Computed values

MgZn<sub>2</sub>Hg<sub>3</sub>S<sub>5</sub>Se (#8) by LDA (remark: doubtful: it includes the strain energy of another functional's geometry) => energy of mixing from MgZn5S5Se and MgHg5S5Se in the Cm structure 8.856 meV/atom